Calculated properties

[DFT (r2SCAN)] La2ON (space group P4/mmm), (001) surface: surface energy = 0.80 J/m²
[DFT (r2SCAN)] hexagonal Ni₄As₃P₂ (space group P6̄m2), (101̄1) slab, spin-restricted: surface energy = 0.90 J/m²
[DFT (r2SCAN)] trigonal Ca₂₃GeSb₈(BO₃)₈ (space group P3), (0001) slab (remark: may be polar): surface energy = 1.19 J/m²
[DFT (r2SCAN)] cubic NiZnSi (space group F4̄3m), (110) slab, spin-restricted: surface energy = 1.48 J/m²
[r²SCAN+rVV10] Ta6Ni30Cu6TlTe6 (space group Cmmm), (001) surface, no spin: surface energy = 0.23 J/m²
[DFT (r2SCAN)] Al2CS (space group I-42d), (110) surface: surface energy = 1.63 J/m²
[DFT (r2SCAN)] ScAl2Ge2 (space group P-3m1), (01-12) surface: surface energy = 0.68 J/m²
[DFT (r2SCAN)] Zr2O (space group P-3m1), (0001) surface: surface energy = 1.30 J/m²
[DFT (r2SCAN)] trigonal Ni₃Ga₂Al (space group P3̄m1), (011̄2) slab, spin-restricted: surface energy = 1.40 J/m²
[DFT (r2SCAN)] rhombohedral KV₄S₈ (space group R3m), (202̄5) slab: surface energy = 0.20 J/m²
[DFT (r2SCAN)] orthorhombic La₃GeC (space group Pnma), (103) slab: surface energy = 0.83 J/m²
[DFT (LDA)] tetragonal Sc₄NbGe₃ (space group I4/mcm), (112) slab: surface energy = 1.82 J/m²
[DFT (r2SCAN)] hexagonal Ho₃CuGeS₇ (space group P6₃), (101̄1) slab: surface energy = 0.76 J/m²
[DFT (r2SCAN)] orthorhombic Ti₃O (space group Pmma), (211) slab: surface energy = 2.24 J/m²
[DFT (r2SCAN)] cubic W₃Co₂SiC (space group Fd3̄m), (111) slab: surface energy = 2.92 J/m²
[DFT (r2SCAN)] cubic CaCu₅V₂O₁₂ (space group Pn3̄), (110) slab: surface energy = 0.87 J/m²